Ta3MoS6Se2 in Imm2, Nb substituting for Ta (next to 4 S and 2 Se), 1 in 6
functional: HSE06+D3(BJ)
remark: doubtful: the cells may differ in a second way, such as a distortion that only some of them made, so their differences needn't come from the stated change
substitution energy: -0.10 eV

La5Mg4Sr in #123, Y-for-La substitution (Y_La) (8-fold site), 1 of 20 replaced
functional: hybrid DFT (HSE06)
substitution energy: 0.06 eV